{"compound": "amorphous InGaZnO4 with a low mass density of 5.53 g cm⁻³", "system": "Ga atom (bonded to 5 O; 3.92 Å from the defect) at an O vacancy holding two H (charge +2; as one H on metal and a hydroxyl; the missing O was bonded to 3 In and 1 Ga; nearest metals Ga at 1.9 Å, In at 2.3 Å, In at 2.4 Å, In at 2.6 Å and In at 3.5 Å)", "method": "r²SCAN", "remark": "such values missed their lab check; a learned potential made the glass; includes a lasting rearrangement of the glass", "quadrupole coupling C_Q of ⁷¹Ga [MHz]": 14.8, "field-gradient asymmetry η": 0.15}